First-principles data

formula & case & theory & remark & magnitude of the difference between its faces' vacuum levels [eV] \\
\hline
freestanding (110)-oriented film of SnO2 in the α-PbO2 structure (Pbcn, 4 cation layers thick) & orientation given for a 4.7 × 5.7 × 5.2 Å bulk cell, each surface carrying 2 adsorbed HF per 39 Å² & PBEsol on r2SCAN+rVV10 geometries & not checked against measurements; sensitive to the arrangement of H & 0.00 \\